1. aqueous cleavage of the In-O bond of In(OH)2(H2O)-OIn(OH)2(H2O) (a cluster model of In2O3) by oxalic acid, 3 additional explicit waters, etchant concentration 1 mol/L, via initial coordination of the entering group to the metal: PBE0-D3(BJ)/SMD//B3LYP-D4 (remark: this method missed its lab check; includes the metal's uptake of water; the metal may hold too few waters; forms with a further bridge, which can be much lower, were left out) ΔG(separated reactants → reactant complex) at 25 °C -77.7 kJ/mol, ΔG of TS1 for In-O bond formation at 25 °C with respect to the separate reactants -45.4 kJ/mol, ΔG(INT1) at 25 °C relative to separated reactants (scissile bond intact, incoming non-water ligand coordinated to the metal) -104.2 kJ/mol, Gibbs free energy change ΔG on going from the separated reactants to the second TS (In–O bond formation) at 25 °C -81.9 kJ/mol, Gibbs free energy of the second intermediate (bond intact, new non-water ligand on the metal) relative to the separated reactants at 25 °C -131.7 kJ/mol, ΔG(separated reactants → product complex) at 25 °C -94.3 kJ/mol
2. hydrolytic Si–N scission mediated by aqueous HF in a SiF<sub>3</sub>-N(SiH<sub>3</sub>)<sub>2</sub> cluster representing silicon nitride, explicit solvation by 3 further H2O, 1 mol dm⁻³ etchant, by an associative mechanism: r2SCAN-D4/SMD//B3LYP-D4 (remark: this method missed its lab check) ΔG(separated reactants → reactant complex) at 25 °C 29.4 kJ/mol, ΔG‡(TS1) vs. separated reactants (Si–F formation + H transfer, 25 °C) 28.4 kJ/mol, G(first intermediate, adduct) − G(separated reactants) at 25 °C -12.0 kJ/mol, Gibbs free energy of the second transition state (H transfer) relative to the separated reactants at 25 °C 14.0 kJ/mol, second-intermediate free energy referenced to the free reactants (adduct, 25 °C) 6.3 kJ/mol, ΔG‡ for Si-O bond formation via TS3 measured from the separated reactants at 25 °C 14.9 kJ/mol
3. Ge-Ge scission by H2O(l) (Ge model cluster: Ge(GeH<sub>3</sub>)F<sub>2</sub>-GeH<sub>3</sub>), model with 3 extra explicit waters, reacting directly in pure water without forming an adduct: PBE0-D3(BJ)/SMD//B3LYP-D4 (remark: this method missed its lab check) ΔG(separated reactants → reactant complex) at 25 °C 21.4 kJ/mol, ΔG(TS1) vs. separated reactants (Ge-O forms, Ge-Ge breaks, H transfer, 25 °C) 140.4 kJ/mol, Gibbs free energy of the intermediate (bond cleaved, new group on the central atom) relative to the separated reactants at 25 °C 129.0 kJ/mol, ΔG(separated reactants → product complex) at 25 °C 16.1 kJ/mol
4. aqueous cleavage of the Si-O bond of Si(OH)2-O in the ring Si(OH)2O(Si(OH)2O) (a cluster model of strained SiO2) by OH⁻, explicit solvation by 3 further H2O, 1 mol dm⁻³ etchant, by an associative mechanism: ωB97M-V/C-PCM//B3LYP-D4 (remark: this method missed its lab check) ΔG(separated reactants → reactant complex) at 25 °C -41.1 kJ/mol, ΔG‡(TS1) relative to separated reactants (Si–O formation + 2 H transfers, 25 °C) -0.4 kJ/mol, ΔG of the adduct intermediate with respect to the separate reactants at 25 °C -68.4 kJ/mol, Gibbs free energy of TS2 (Si–O bond cleavage) relative to the separated reactants at 25 °C -65.8 kJ/mol, ΔG(separated reactants → product complex) at 25 °C -116.7 kJ/mol
5. the aqueous cleavage of the Si-N bond of SiF3-N(SiH3)2 (a cluster model of silicon nitride) by H3PO4, 3 further explicit waters, etchant at 1 mol/L, associative path: PBE0-D3(BJ)/SMD//B3LYP-D4 (remark: this method missed its lab check) ΔG(separated reactants → reactant complex) at 25 °C 30.2 kJ/mol, ΔG of TS1 for Si-O bond formation at 25 °C with respect to the separate reactants 30.9 kJ/mol, G(first intermediate, adduct) − G(separated reactants) at 25 °C 12.0 kJ/mol, Gibbs free energy of the second transition state (H transfer) relative to the separated reactants at 25 °C 37.8 kJ/mol, second-intermediate free energy referenced to the free reactants (adduct, 25 °C) 15.6 kJ/mol, ΔG(TS3, Si–N cleavage) vs. separated reactants at 25 °C 30.0 kJ/mol
6. oxidation of a model Si(100) site by H<sub>2</sub>O<sub>2</sub> in water (Si-Si bond of SiH<sub>2</sub>-Si, edge of a Si10 cage with H caps), 3 additional explicit water molecules, 1 M etchant, stepwise oxidation: ωB97M-V/SMD//B3LYP-D4 (remark: this method missed its lab check) ΔG(separated reactants → reactant complex) at 25 °C 28.0 kJ/mol, free energy ΔG<sub>int</sub> at 25 °C of the reaction intermediate prior to bond scission relative to the free reactants 106.9 kJ/mol, G(TS2) − G(separated reactants) at 25 °C (TS2: Si–O formation, Si–Si and O–O cleavage) 129.2 kJ/mol, ΔG(separated reactants → product complex) at 25 °C -438.5 kJ/mol
7. water-induced Si–Ge bond scission in aqueous Si(GeH<sub>3</sub>)<sub>2</sub>(OH)-GeH<sub>3</sub> (a molecular model of SiGe), microsolvated by 3 additional waters, in pure water, associative channel: r2SCAN-D4/SMD//B3LYP-D4 (remark: this method missed its lab check) ΔG(separated reactants → reactant complex) at 25 °C 7.6 kJ/mol, G(first intermediate, adduct) − G(separated reactants) at 25 °C 71.9 kJ/mol, Gibbs free energy of the second transition state (H transfer) relative to the separated reactants at 25 °C 80.3 kJ/mol, second-intermediate free energy referenced to the free reactants (adduct, 25 °C) 81.5 kJ/mol, ΔG‡ for Si-Ge cleavage with H transfer via TS3 measured from the separated reactants at 25 °C 80.0 kJ/mol, Gibbs free energy change ΔG from the free reactants to the 3rd intermediate (bond broken, central atom bearing a new group) at 25 °C 60.7 kJ/mol
8. hydrolytic Si–N scission mediated by aqueous H<sub>2</sub>SO<sub>4</sub> in a SiF<sub>3</sub>-N(SiH<sub>3</sub>)<sub>2</sub> cluster representing silicon nitride, 3 additional explicit water molecules, 1 M preassociated etchant, associative pathway: PBE0-D3(BJ)/SMD//B3LYP-D4 (remark: this method missed its lab check) ΔG(separated reactants → reactant complex) at 25 °C 29.1 kJ/mol, ΔG‡(TS1) vs. separated reactants (Si–O formation + H transfer, 25 °C) 47.8 kJ/mol, G(first intermediate, adduct) − G(separated reactants) at 25 °C 35.6 kJ/mol, Gibbs free energy of the second transition state (H transfer) relative to the separated reactants at 25 °C 45.0 kJ/mol, second-intermediate free energy referenced to the free reactants (adduct, 25 °C) 24.4 kJ/mol, ΔG‡ for Si-O bond formation via TS3 measured from the separated reactants at 25 °C 54.2 kJ/mol
9. oxidation of the Ge-Si bond in the SiGe cluster model Ge(GeH<sub>3</sub>)<sub>2</sub>(OH)-SiH<sub>3</sub> by aqueous peracetic acid, 3 additional explicit water molecules, 1 M etchant, stepwise oxidation: r2SCAN-D4/SMD//B3LYP-D4 (remark: this method missed its lab check) ΔG(separated reactants → reactant complex) at 25 °C 13.4 kJ/mol, free energy ΔG<sub>int</sub> at 25 °C of the reaction intermediate prior to bond scission relative to the free reactants 43.8 kJ/mol, Gibbs energy of the second transition state relative to the separated reactants (Ge-O forms, Ge-Si breaks and O-O breaks, 25 °C) 35.4 kJ/mol, ΔG(separated reactants → product complex) at 25 °C -419.3 kJ/mol
10. the aqueous cleavage of the Si-O bond of SiF3-OPO(OH)2 (a cluster model of phosphosilicate glass) by OH⁻, 3 further explicit waters, etchant at 1 mol/L, associative path: ωB97M-V/SMD//B3LYP-D4 (remark: this method missed its lab check) ΔG(separated reactants → reactant complex) at 25 °C -92.9 kJ/mol, ΔG‡(TS1) vs. separated reactants (Si–O formation + H transfer, 25 °C) -85.2 kJ/mol, ΔG of the adduct intermediate with respect to the separate reactants at 25 °C -133.4 kJ/mol, Gibbs free energy of TS2 (Si–O bond cleavage) relative to the separated reactants at 25 °C -105.1 kJ/mol, ΔG(separated reactants → product complex) at 25 °C -130.6 kJ/mol
11. Si–C bond scission in SiF<sub>3</sub>-CH<sub>3</sub>, a molecular model of low-k organosilicate glass, via acidic hydrolysis with H<sub>3</sub>O⁺ in water, 1 further explicit water, etchant at 1 mol/L, associative path: PBE0-D3(BJ)/SMD//B3LYP-D4 (remark: this method missed its lab check; with so few waters the separated reactants lie too high, so the etchant seems too reactive) ΔG(separated reactants → reactant complex) at 25 °C 33.7 kJ/mol, ΔG of the adduct intermediate with respect to the separate reactants at 25 °C 84.8 kJ/mol, Gibbs energy of the second transition state relative to the separated reactants (Si-O forms, Si-C breaks and H transfer, 25 °C) 201.3 kJ/mol
12. the aqueous cleavage of the Si-H bond of Si(OH)-H on an edge of a ten-atom cage cut from silicon and capped with H, as on a (100) face (a cluster model of silicon) by HF2⁻, 3 further explicit waters, etchant at 1 mol/L, associative path: PBE0-D3(BJ)/SMD//B3LYP-D4 (remark: this method missed its lab check) ΔG(separated reactants → reactant complex) at 25 °C 16.2 kJ/mol, ΔG‡(TS1) relative to separated reactants (Si–F formation + 2 H transfers, 25 °C) 58.2 kJ/mol, ΔG of the adduct intermediate with respect to the separate reactants at 25 °C 46.5 kJ/mol, Gibbs energy ΔG of the second TS (silicon–hydrogen bond cleavage and 2 hydrogen transfers) relative to the separate reactants at 25 °C 74.4 kJ/mol, ΔG(separated reactants → product complex) at 25 °C -56.1 kJ/mol
13. aqueous cleavage of the Si-O bond of Si(CH2SiH3)(OH)2-OSiH3 (a cluster model of a low-k film or a silane's monolayer) by HF2⁻, explicit solvation by 3 further H2O, 1 mol dm⁻³ etchant, by an associative mechanism: ωB97M-V/C-PCM//B3LYP-D4 (remark: this method missed its lab check) ΔG(separated reactants → reactant complex) at 25 °C 10.1 kJ/mol, ΔG‡(TS1) vs. separated reactants (Si–F formation + H transfer, 25 °C) 64.1 kJ/mol, G(first intermediate, adduct) − G(separated reactants) at 25 °C 38.0 kJ/mol, ΔG‡ of TS2 (3 H transfers) measured from the separated reactants at 25 °C 87.2 kJ/mol, second-intermediate free energy referenced to the free reactants (adduct, 25 °C) 44.6 kJ/mol, ΔG‡ for Si-O cleavage with H transfer via TS3 measured from the separated reactants at 25 °C 51.6 kJ/mol
14. Si–O bond-breaking reaction of the SiO<sub>2</sub> model cluster SiF<sub>3</sub>-OSiH<sub>3</sub> with HF and AcOH in water, 3 additional explicit water molecules, 1 M preassociated etchant, associative pathway: r2SCAN-D4/SMD//B3LYP-D4 (remark: this method missed its lab check) ΔG(separated reactants → reactant complex) at 25 °C 21.0 kJ/mol, ΔG‡(TS1) vs. separated reactants (Si–F formation + H transfer, 25 °C) 20.7 kJ/mol, G(first intermediate, adduct) − G(separated reactants) at 25 °C -5.4 kJ/mol, Gibbs free energy change from the free reactants to the second transition state (formation of the Si–O bond and 2 hydrogen transfers) at 25 °C 4.7 kJ/mol, second-intermediate free energy referenced to the free reactants (adduct, 25 °C) -10.5 kJ/mol, ΔG(TS3, Si–O cleavage) vs. separated reactants at 25 °C 13.2 kJ/mol
15. Si-Si cleavage by aqueous HF/HCl in silicon modeled as the Si(SiH<sub>3</sub>)<sub>2</sub>(OH)-SiH<sub>3</sub> cluster, 3 additional explicit water molecules, 1 M preassociated etchant, associative pathway: PBE0-D3(BJ)/SMD//B3LYP-D4 (remark: this method missed its lab check) ΔG(separated reactants → reactant complex) at 25 °C 12.5 kJ/mol, ΔG‡(TS1) relative to separated reactants (Si–F formation + 2 H transfers, 25 °C) 76.7 kJ/mol, ΔG of the adduct intermediate with respect to the separate reactants at 25 °C 71.1 kJ/mol, Gibbs free energy change from the separate reactants to transition state 2 (Si–Si bond rupture with 2 H transfers) at 25 °C 122.1 kJ/mol, ΔG(separated reactants → product complex) at 25 °C -64.1 kJ/mol
16. aqueous cleavage of the As-O bond of As(OH)2-OAs(OH)2 (a cluster model of the native oxide of a III-V compound of As) by acid hydrolysis with H3O⁺, explicit solvation by 3 further H2O, 1 mol dm⁻³ etchant, by an associative mechanism: PBE0-D3(BJ)/SMD//B3LYP-D4 (remark: this method missed its lab check; probably too high, as the hydronium must stay beside the bond) ΔG(separated reactants → reactant complex) at 25 °C 5.9 kJ/mol, ΔG of the adduct intermediate with respect to the separate reactants at 25 °C 57.8 kJ/mol, ΔG(separated reactants → product complex) at 25 °C 15.0 kJ/mol
17. the aqueous oxidation of the Si-Si bond of Si(SiH3)2(OH)-SiH3 (a cluster model of silicon) by HO2⁻, 6 further explicit waters, etchant at 1 mol/L, multistep oxidation: PBE0-D3(BJ)/SMD//B3LYP-D4 (remark: this method missed its lab check) ΔG(separated reactants → reactant complex) at 25 °C -14.7 kJ/mol, ΔG of TS1 for Si-O bond formation at 25 °C with respect to the separate reactants 30.6 kJ/mol, ΔG of the adduct intermediate with respect to the separate reactants at 25 °C 13.2 kJ/mol, G(TS2) − G(separated reactants) for Si–O bond making, Si–Si and O–O bond breaking and H transfer at 25 °C 15.1 kJ/mol, ΔG(separated reactants → product complex) at 25 °C -501.2 kJ/mol
18. the aqueous cleavage of the Si-O bond of Si(OSiH3)3-OH (a cluster model of SiO2) by acetic acid, 3 further explicit waters, etchant at 1 mol/L, associative path: LC-ωPBE-D3(BJ)/SMD//B3LYP-D4 (remark: this method missed its lab check) ΔG(separated reactants → reactant complex) at 25 °C 15.8 kJ/mol, ΔG‡(TS1) vs. separated reactants (Si–O formation + H transfer, 25 °C) 60.7 kJ/mol, ΔG of the adduct intermediate with respect to the separate reactants at 25 °C 55.0 kJ/mol, Gibbs free energy of TS2 (Si–O bond cleavage) relative to the separated reactants at 25 °C 67.8 kJ/mol, ΔG(separated reactants → product complex) at 25 °C 45.5 kJ/mol
19. water-induced Si–N bond scission in aqueous Si(CH<sub>3</sub>)(OH)<sub>2</sub>-NHSiH<sub>3</sub> (a molecular model of SiCN), microsolvated by 3 additional waters, in pure water, associative channel: ωB97M-V/C-PCM//B3LYP-D4 (remark: this method missed its lab check) ΔG(separated reactants → reactant complex) at 25 °C 19.4 kJ/mol, ΔG of the adduct intermediate with respect to the separate reactants at 25 °C 101.0 kJ/mol, ΔG(separated reactants → product complex) at 25 °C -19.2 kJ/mol
20. OH⁻-induced Si–Si bond breaking in water at a SiH<sub>2</sub>-Si edge position of the H-passivated Si10 cage mimicking Si(100), explicit solvation by 3 further H2O, 1 mol dm⁻³ etchant, by an associative mechanism: ωB97M-V/SMD//B3LYP-D4 (remark: this method missed its lab check) ΔG(separated reactants → reactant complex) at 25 °C 28.6 kJ/mol, ΔG of TS1 for Si-O bond formation at 25 °C with respect to the separate reactants 50.3 kJ/mol, G(first intermediate, adduct) − G(separated reactants) at 25 °C 21.3 kJ/mol, relative Gibbs energy of TS2 (Si-Si cleavage, 25 °C, separated reactants = 0) 48.5 kJ/mol, ΔG(IM2) relative to isolated reactants (bond cleaved, new group on central atom, T = 25 °C) 15.5 kJ/mol, TS3 free energy referenced to the free reactants (H transfer, 25 °C) 30.0 kJ/mol
21. HF<sub>2</sub>⁻ attack on a Ti(OH)<sub>2</sub>F-OTi(OH)<sub>3</sub> cluster representing TiO<sub>2</sub> with Ti–O bond rupture in aqueous medium, 3 additional explicit waters, etchant concentration 1 mol/L, via initial coordination of the entering group to the metal: ωB97M-V/SMD//B3LYP-D4 (remark: this method missed its lab check; includes the metal's uptake of water; the metal may hold too few waters; forms with a further bridge, which can be much lower, were left out) ΔG(separated reactants → reactant complex) at 25 °C 10.3 kJ/mol, ΔG‡(TS1) vs. separated reactants (Ti–F formation + H transfer, 25 °C) 15.7 kJ/mol, ΔG(INT1) at 25 °C relative to separated reactants (scissile bond intact, incoming non-water ligand coordinated to the metal) -38.9 kJ/mol, Gibbs free energy change ΔG on going from the separated reactants to the second TS (Ti–F bond formation) at 25 °C -12.9 kJ/mol, Gibbs free energy of the second intermediate (bond intact, new non-water ligand on the metal) relative to the separated reactants at 25 °C -69.7 kJ/mol, ΔG(TS3, Ti–O cleavage) vs. separated reactants at 25 °C -7.4 kJ/mol
22. aqueous cleavage of the Si-Si bond of SiH-Si under the dimer of a nine-atom cage cut from Si(100) and capped with H (a cluster model of silicon) by water, model with 3 extra explicit waters, reacting directly in pure water without forming an adduct: ωB97M-V/SMD//B3LYP-D4 (remark: this method missed its lab check) ΔG(separated reactants → reactant complex) at 25 °C 22.6 kJ/mol, Gibbs energy of the first transition state relative to the separated reactants (Si-O forms, Si-Si breaks and 2 H transfers, 25 °C) 128.7 kJ/mol, Gibbs free energy of the intermediate (bond cleaved, new group on the central atom) relative to the separated reactants at 25 °C 107.7 kJ/mol, ΔG‡ of TS2 (2 H transfers) measured from the separated reactants at 25 °C 109.6 kJ/mol, ΔG(separated reactants → product complex) at 25 °C -34.6 kJ/mol
23. breaking of the Si–O bond in the SiO<sub>2</sub> model compound Si(OH)<sub>3</sub>-OSiH<sub>3</sub> by the HO<sub>2</sub>⁻ ion (its O–O bond remaining unbroken) under aqueous conditions, explicit solvation by 3 further H2O, 1 mol dm⁻³ etchant, by an associative mechanism: LC-ωPBE-D3(BJ)/SMD//B3LYP-D4 (remark: this method missed its lab check) ΔG(separated reactants → reactant complex) at 25 °C -18.1 kJ/mol, ΔG of TS1 for Si-O bond formation at 25 °C with respect to the separate reactants 24.9 kJ/mol, ΔG of the adduct intermediate with respect to the separate reactants at 25 °C 10.0 kJ/mol, Gibbs free energy of TS2 (Si–O bond cleavage) relative to the separated reactants at 25 °C 53.6 kJ/mol, ΔG(separated reactants → product complex) at 25 °C 10.7 kJ/mol
24. cleavage of the Sc–O bond by H<sub>3</sub>PO<sub>4</sub> in water for the Sc(OH)<sub>2</sub>(H<sub>2</sub>O)-OSc(OH)<sub>2</sub>(H<sub>2</sub>O) cluster model of Sc<sub>2</sub>O<sub>3</sub>, 3 additional explicit waters, etchant concentration 1 mol/L, via initial coordination of the entering group to the metal: PBE0-D3(BJ)/SMD//B3LYP-D4 (remark: this method missed its lab check; includes the metal's uptake of water; the metal may hold too few waters; forms with a further bridge, which can be much lower, were left out) ΔG(separated reactants → reactant complex) at 25 °C -93.9 kJ/mol, ΔG of TS1 for Sc-O bond formation at 25 °C with respect to the separate reactants -87.8 kJ/mol, Gibbs free energy of the intermediate (bond intact, new non-water ligand on the metal) relative to the separated reactants at 25 °C -137.5 kJ/mol, Gibbs free energy of TS2 (Sc–O bond cleavage) relative to the separated reactants at 25 °C -89.9 kJ/mol, ΔG(separated reactants → product complex) at 25 °C -100.5 kJ/mol